Calculated properties

* CsAsH2 (Cmcm): G0W0 with spin-orbit coupling computed band gap 3.27 eV
* CsBr4Cl (P21/m, no. 11): HSE06 computed band gap 3.17 eV
* Cd3K2GeP4 (Cm, no. 8): r2SCAN+rVV10 computed band gap 0.00 eV
* Sr2ZnSi2O7 (P-421m): r²SCAN computed band gap 4.59 eV
* Mn2NiLiO6 (R3, no. 146): r2SCAN+U computed band gap 0.37 eV
* CaHfH4 (R-3m): r²SCAN computed band gap 0.00 eV
* zircon-type YAsO4 (I41/amd, no. 141): DD-r2SCANH with spin-orbit coupling computed band gap 7.78 eV
* GaSeCl (Pca21): HSE06+D3 computed band gap 3.97 eV
* SrPoO3 (Pnma): r2SCAN+rVV10 computed band gap 0.80 eV
* SnIBr (Imma): HSE06 computed band gap 1.49 eV
* Ca2NaN (P63/mmc, no. 194): LDA computed band gap 0.00 eV
* UO2F2 (R-3m): r²SCAN computed band gap 2.71 eV
* TiRe2 (I4/mmm): r²SCAN computed band gap 0.00 eV
* ordered GeBr0.5Cl3.5 (Pm, no. 6): HSE06 computed band gap 4.35 eV
* Pb2BO3F (P3m1, no. 156): GGA-PBEsol computed band gap 3.24 eV
* Ta3Ba4LiO12 (R3m, no. 160): HSE06 computed band gap 4.77 eV